compound, symmetry, method, result
Zn3Be8GaTe12, P1, r2SCANh, volume per atom 25 Å³/atom
ordered Sn0.75Ge0.25WO4, "R3, #146", hybrid DFT (HSE06), net spin moment 0.0 μ_B/atom